{"formula": "Ag1 Cd2 Ga1 O4", "sg": "I-42m, no. 121", "case": "(100) surface plane, 10.2 Å thin film", "xc": "r²SCAN+D3(BJ)", "electron affinity (EA) [eV]": 6.09}
{"formula": "ordered Ga₀.₄Al₀.₆As", "sg": "C2, no. 5", "case": "neutral As on the Al site (AsAl) (site 2 of 2), 40 atoms per supercell, pure elements as reference", "xc": "r²SCAN+D3(BJ)-ATM", "remark": "doubtful: it includes the strain energy of another functional's geometry", "formation enthalpy [eV]": 2.72}